crystal  system  functional  remark  soft-mode frequency along a [cm-1]  soft-mode frequency along b [cm-1]  soft-mode frequency along c [cm-1]  soft-mode share of the ionic permittivity along a  soft-mode share of the ionic permittivity along b  soft-mode share of the ionic permittivity along c
BaTiO3 (perovskite, 8 f.u.) with 1 Bi-for-Ba and 1 Li-for-Ba substitutions  lowest arrangement found, stress-free, space group P4mm, pseudocubic axes a ≤ b ≤ c  PBEsol  the same calculation in r2SCAN+rVV10 missed its lab check; the cell is polar, so this may be a frozen ferroelectric's response  81  81  169  0.31  0.31  0.32
perovskite BaZrO3 with 1 Cd for Ba in 8 formula units  stress-free, space group Pm, pseudocubic axes a ≤ b ≤ c  PBEsol  the same calculation in r2SCAN+rVV10 missed its lab check; the cell is polar, so this may be a frozen ferroelectric's response  118  205  192  0.10  0.44  0.28
rutile TiO2 codoped with 1 Zn_Ti and 2 Sb_Ti per 16 f.u.  lowest arrangement found, stress-free, space group Fmm2, the ideal rutile cell's axes a ≤ b  LDA  the same calculation in r2SCAN+rVV10 missed its lab check; the rutile cell can't hold a distortion that may lower it; functionals disagree on whether it's polar; undoped rutile TiO2 comes out much too soft  29  29  47  0.60  0.60  0.73
layered Ruddlesden-Popper perovskite Ba4Zr3O10  (001) film at +2% biaxial strain, space group Cmce, the ideal Ruddlesden-Popper cell's axes a ≤ b  r2SCAN+rVV10  this method missed its lab check; r2SCAN+rVV10 missed a lab check of how strain shifts anatase's soft mode  82  82  133  0.43  0.43  0.36
layered Ruddlesden-Popper perovskite Ca4Hf3O10  (001) film at +2% biaxial strain, space group P21/c, the ideal Ruddlesden-Popper cell's axes a ≤ b  r2SCAN+rVV10  this method missed its lab check; the Ruddlesden-Popper cell can't hold tilts that may lower it; r2SCAN+rVV10 missed a lab check of how strain shifts anatase's soft mode  161  161  129  0.12  0.12  0.13
SrTiO3/BaZrO3 superlattice (perovskite structure, (111) orientation)  2 and 2 cation planes in turn, stress-free, space group P1, pseudocubic axes a ≤ b ≤ c  r2SCAN+rVV10  this method missed its lab check; functionals disagree on how polar it is; the cell is polar, so this may be a frozen ferroelectric's response; omits the quantum motion that keeps real SrTiO3 non-polar  51  51  51  0.17  0.23  0.73
perovskite-phase SrZrO3 with 2 niobium substituted for zirconium and 1 strontium vacancy for every 8 formula units  lowest arrangement found, stress-free, space group P1, pseudocubic axes a ≤ b ≤ c  PBEsol  the same calculation in r2SCAN+rVV10 missed its lab check; the cell is polar, so this may be a frozen ferroelectric's response  198  88  88  0.12  0.12  0.13
SrZrO3 (perovskite, 8 f.u.) with 1 Al-for-Zr and 1 Nb-for-Zr substitutions  lowest arrangement found, stress-free, space group P-1, pseudocubic axes a ≤ b ≤ c  r2SCAN+rVV10  this method missed its lab check  66  66  66  0.20  0.38  0.24